compound; space group; system; functional; remark; result
fluorine substituting for oxygen in amorphous gallium zinc oxide with Ga:Zn = 1:1; -; O site originally coordinated by two Ga (1.83, 1.88 Å) and one Zn (1.99 Å), Fermi level at the CBM, referenced to ½F₂ and ½O₂; HISS; "a learned potential made the glass; not checked against measurements; one site in one model"; E_f (q = +1) 0.66 eV
Br-covered Al(110) at a coverage of 8.9 Br atoms/nm², starting from the clean surface; -; reaction Br(g) → Br(surface), simulation cell with a 0.90 nm² cross-section parallel to the surface; RPBE//r2SCAN+rVV10; "r2SCAN+rVV10 missed its lab check; a rebuilt layer, which a real surface needn't reach"; mean energy change of the reaction on going from zero to this coverage -2.70 eV
CH(ads) → C(ads) + H(ads) on CoAl(110) with Al/Co termination; -; -; optB88-vdW//rev-vdW-DF2; the same calculation in rev-vdW-DF2 missed its lab check; activation barrier relative to the adsorbed reactant 0.95 eV
Ru(tmm)(CO)3 adsorbed on Ru/Si-terminated CsCl-type RuSi(110) precovered with 2.4 tmm per nm²; -; 1.7 nm² cell, tmm: trimethylenemethane; optB88-vdW//rev-vdW-DF2; the same calculation in rev-vdW-DF2 missed its lab check on clean surfaces; "adsorption energy (negative values indicate binding) -0.76 eV; adsorption energy penalty vs. the clean surface (positive = weaker binding) -0.20 eV"
atomic F adsorbed on bare monoclinic HfO₂(1̄11); -; coverage of 0.76 nm⁻²; HSE06-D3//r2SCAN+rVV10; not checked against measurements; "E_ads (negative for stable adsorption) -2.85 eV; ΔE_ads relative to ½ F₂(g) -2.08 eV"
non-crystalline In–Ga–Zn oxide with [In]:[Ga]:[Zn] = 2:1:1; -; "Zn atom (bonded to 5 O; 3.12 Å from the defect) at an O vacancy (charge +2; the missing O was bonded to 2 In and 2 Ga; nearest metals In at 2.2 Å, In at 2.5 Å, Ga at 2.5 Å, Ga at 2.6 Å and In at 3.0 Å)"; LAK on r2SCAN geometries; "such values missed their lab check; a learned potential made the glass; includes a lasting rearrangement of the glass"; QCC C_Q for Zn-67 -20.0 MHz
fcc polycrystalline Rh interconnect with a 1 nm dielectric liner; -; trench twice as deep as wide, 295 K, diffuse walls, grain length a third of the conductor's width; r2SCAN + a Boltzmann-Landauer line model; "not checked against measurements; some of the line model's inputs missed their lab checks; the functionals differ widely on the bulk resistivity"; R_line per unit length at trench CD = 12 nm 835 Ω/μm
fluorinated w-ZnO(101̄0) (11.9 F/nm²); -; ligand transfer F* + CCl4 → Cl* + CFCl3, which hands Cl to a top Zn atom (originally bonded to 4 F and 1 O), simulation cell with a 1.34 nm² cross-section parallel to the surface; rev-vdW-DF2//r2SCAN+rVV10; "not checked against measurements; the surface is metastable, as it has a lower form"; "adsorption energy of the unreacted molecule (negative = exothermic) -0.35 eV; energy of the adsorbed product state with respect to the separated reactants -0.27 eV; reaction energy with the surface in its lowest-energy configuration found, separated reactants to separated products -0.72 eV"
molybdenum phosphide; P6̄m2, No. 187; isolated 1.11 nm thick (0001) slab, 7 atomic planes, Mo termination on each side, ordered O adsorption on the top surface at 5.5 atoms nm⁻², [112̄0] transport at 300 K; RPBE on rescaled r2SCAN geometries; not checked against measurements; "G_ball/W 7.39 G₀/nm; ballistic electrical conductance divided by cross-section area 0.512 ×10¹⁵ S/m²; (G_bal/A)/(G_bal/A)_bulk 0.847; conductivity relative to bulk at the same constant relaxation time 0.373; ballistic conductance relative to the clean film along the same crystal direction 0.801"
SiO₂/4H-SiC (polar faces); -; "O atom (bonded to 1 C at 1.39 Å and 1 Si at 1.64 Å with an angle of 104°; bonded to the added C; 2.0 Å into the amorphous SiO2 from the interface at the C face (000-1) of 4H-SiC) at interstitial C (charge -1; spin moment 1 μB; 1.8 Å into the amorphous SiO2 from the interface at the C face (000-1) of 4H-SiC) in a stack"; HSE06 ΔSCF; "atoms' shifts narrowly missed their lab check; one small model of the interface; the mean of any spin-split line"; ΔBE (O 1s, same atom, with defect minus without) -0.72 eV
wurtzite aluminum nitride; P6₃mc, No. 186; substitutional Mo impurity at the Al site, charge state +3; GGA-PBEsol; from a small supercell, whose images affect the defect strongly; "Mo-N bond length (3 nearest N atoms) 1.86 Å; k_stretch(Mo–N) for the 3 nearest N atoms 20.9 eV/Å²; distance between Mo and its 4th closest N neighbour 1.87 Å; k_stretch(Mo–N) for the 4th nearest N 19.3 eV/Å²"
[Ge(H₃SiO₄)(OH)₃] in aqueous solution; -; "tetrahedral, singlet, ligand bound by 1 O, protonated at O ×3; ligand, in any protonation state: silicate"; ωB97M-V/SMD//B3LYP-D4 with no outer waters; -; "Ge partial atomic charge (IAO) 1.82 e; Σq_IAO over the H₃SiO₄ ligand -0.49 e; mean IAO partial charge on the OH ligands -0.44 e; intrinsic atomic orbital (IAO) charge of the most positive hydrogen 0.428 e"
reaction ScCpCl* → ScCl* + (Cp)* on Al/Sc-terminated Al3Sc(111); -; -; RPBE//rev-vdW-DF2; this method puts whole depositions too far uphill; ΔEr (each adsorbed species calculated separately) 1.27 eV
reaction 3 Ir(CH2CHCH2)(CO)3(g) + 5/3 Si3H8(g) → Ir3Si5(s) + 3 CH3CHCH2(g) + 9 CO(g) + 31/6 H2(g); -; -; ωB97M-V with measured sublimation enthalpies and rev-vdW-DF2's formation energy of the solid; this method missed its lab check; 298 K reaction enthalpy -4.59 eV
Ta; Im-3m; randomly placed interstitial B atoms, 6.0 per 100 lattice sites, atoms at rest, averaged over directions; PBEsol + Kubo-Greenwood; not checked against measurements; "residual electrical resistivity 32.7 μΩ cm; concentration-normalised residual resistivity of the defects 5.5 μΩ cm per % of sites"
dissociation of gaseous Ni(CO)(PF₃) into Ni(CO) and PF₃; -; -; r2SCAN-D4//ωB97X-D3(BJ); not checked against measurements; bond dissociation energy D_0 1.91 eV
regular O atom near the interface of amorphous Al2O3 on ZnO(11-20); -; 0.8 Å into the amorphous Al2O3 from interface 2, total charge +1, reaction: O-H → H on another O, sought towards the channel's middle; r²SCAN; "one path at one site in one model; the products have a lower arrangement; not checked against measurements"; "Ea,rev 1.00 eV; EFS − EIS 0.12 eV"
an isolated pair of neutral N and Rh atoms; -; lowest electronic state found, head-on collision, by centre-of-mass energy; scalar-relativistic ωB97M-V; not checked against measurements; "distance of closest approach r0 at E = 1000 eV 0.4267 Å; distance of closest approach r0 at E = 3000 eV 0.2772 Å"
gas-phase dissociation GaCl3(thf) → GaCl3 + THF; -; thf: tetrahydrofuran; PBE0-D3(BJ)//ωB97X-D3(BJ); not checked against measurements; bond dissociation energy D_0 1.15 eV
the reaction CH3NC(CH2)NCH3* → CH3NC(CH2)NCH2* + H* on Si-terminated MnP-type RhSi(011) (axes b < a < c); -; -; harmonic transition-state theory on rev-vdW-DF2; this method missed its lab check on barriers; "log10 of the forward rate constant in s⁻¹ at 200 °C 3.5; log10 of the forward rate constant in s⁻¹ at 300 °C 5.1; log10 of the forward rate constant in s⁻¹ at 400 °C 6.2; log10 of the reverse rate constant in s⁻¹ at 300 °C, per site at unit coverages 9.6"
low-density amorphous InGaZnO₄ (5.53 g/cm³); -; O atom (neighbours Ga at 1.91 Å (which has 5 O), Zn at 1.92 Å (4 O), In at 2.13 Å (5 O)), defect-free quenched configuration #2; LAK ΔSCF on r2SCAN geometries; "not checked against measurements; a learned potential made the glass"; O 1s chemical shift in binding energy, referenced to the average of all O sites in the defect-free film -0.58 eV
L12 TiIr₃; Pm3̄m, No. 221; r2SCAN-optimized geometry; HSE; -; "specific Sharvin conductance, (001) plane 0.816 ×10¹⁵ S/m²; specific Sharvin conductance, (110) plane 0.777 ×10¹⁵ S/m²; specific Sharvin conductance, (111) plane 0.788 ×10¹⁵ S/m²"
third transition state in the aqueous cleavage of the Ti-N bond of Ti(OOH)(OH)2-NHTi(OH)3 (a cluster model of titanium nitride in peroxide) by HO2⁻ (keeping its O-O bond); -; "3 further explicit waters, etchant at 1 mol/L, a path on which the metal first binds the new group; at this point: Ti-O forms and H transfer"; B3LYP-D4/C-PCM; -; "Ti–N_LG distance (LG: leaving group) 2.103 Å; magnitude of the imaginary wavenumber 669 cm^-1; forming Ti–O bond distance 2.028 Å; angle between the forming bond and the leaving-group bond 86 degrees"
transition-state structure for vapor-phase formation of H₂ and Si(OSiH₃)₃(NHC₆H₅) from C₆H₅NH₂ and SiH(OSiH₃)₃; -; "singlet path; second reactant: a molecular model of a hydride; surface modeled: silica"; ωB97X-D3(BJ); -; "forming Si–N bond length 1.86 Å; MBO(Si···N) for the bond being formed 0.78"
reaction Al(C2H5)(acac)* → Al(acac)* + C2H5* on Al-terminated RuAl(100); -; acac: acetylacetonate; optB88-vdW//rev-vdW-DF2; this method puts whole depositions too far uphill; ΔEr (each adsorbed species calculated separately) 0.66 eV
t-ZrO₂ (001) slab in vacuum (P42/nmc, 6 cation layers); -; indices for (a, b, c) = (3.6, 3.6, 5.2) Å, 1 NH₃(ads) per 26 Å² on each side; r2SCAN on r2SCAN+rVV10 geometries; "not checked against measurements; the film left that phase as it relaxed, and what it became depends on the search"; "slab energy in excess of the bulk crystal and free NH₃ at 0 K, divided by the total area of both surfaces 0.762 J/m²; formation energy relative to monoclinic P21/c bulk and gas-phase NH₃ at 0 K 284.7 meV per cation; [E(slab + n NH₃) − E(bare slab) − n E(NH₃)]/n -1.004 eV"
MgIn; P4/mmm, No. 123; r2SCAN-optimized geometry; HSE06 + Boltzmann transport with a constant relaxation time; "the same calculation in r2SCAN missed its lab check on Hall coefficients for a constant mean free path; the mean Hall coefficient's sign depends on the scattering that is assumed"; "weak-field ordinary Hall coefficient at 295 K with the magnetic field along the a axis -0.255 ×10⁻¹⁰ m³/C; ordinary part of the weak-field Hall coefficient at 295 K for H//c (RH < 0 if electron-like) -0.059 ×10⁻¹⁰ m³/C; direction-averaged initial slope dρ_H/dB of the ordinary Hall resistivity at 295 K (negative if electron-like) -0.190 ×10⁻¹⁰ m³/C"
atomic H adsorbed on amorphous Al2O3 with 7.2 F per nm²; -; coverage of 0.90 nm⁻²; HSE06-D3//r2SCAN+rVV10; "not checked against measurements; one small patch, and a learned potential made the glass; the surface is metastable, as it has a lower form"; "E_ads (negative for stable adsorption) -0.88 eV; ΔE_ads relative to ½ H₂(g) 1.39 eV"
gaseous CH2C(NH2)NH2; -; 10 Pa in 100 Pa N₂; unimolecular rate theory on ωB97M-V//PBE0-D3(BJ); "this method missed its lab check on main-group rates; faster routes may be missing"; "log10 of an upper bound on the total one-step unimolecular decomposition rate in s⁻¹ at 100 °C -33.4; log10 of an upper bound on the total one-step unimolecular decomposition rate in s⁻¹ at 200 °C -22.7; log10 of an upper bound on the total one-step unimolecular decomposition rate in s⁻¹ at 300 °C -15.7; log10 of an upper bound on the total one-step unimolecular decomposition rate in s⁻¹ at 400 °C -10.8; temperature giving an upper bound of 0.01 s⁻¹ on the total first-order rate constant for one-step unimolecular decomposition 705 °C"
gaseous GeH2(NMe2)2; -; name: bis(dimethylamino)germane; ωB97M-V without VV10//ωB97X-D3(BJ); not checked against measurements; static electronic polarizability (αxx + αyy + αzz)/3 15.2 Å³
binding of neutral C₅H₈O₂ to [Hf(OH)₄(H₂O)₂] in water yielding [Hf(C₅H₇O₂)(OH)₃(H₂O)] and 2 H₂O; -; ligand, in any protonation state: acetylacetonate; r2SCAN-D4/SMD//B3LYP-D4 with no outer waters; not checked against measurements, and ωB97M-V/SMD's mean absolute error on binding constants is 8.1 log units; log Keq at 25 °C 10.0
gaseous MoCl4(OtBu); -; name: (tert-butoxo)tetrachloromolybdenum; PBE0-D3(BJ)//ωB97X-D3(BJ); not checked against measurements; "vertical IE 8.58 eV; adiabatic ionisation potential (AIP) for forming the rearranged cation 8.08 eV; VEA 2.36 eV; EA_adiab 3.35 eV; first VDE of the corresponding monoanion 3.73 eV"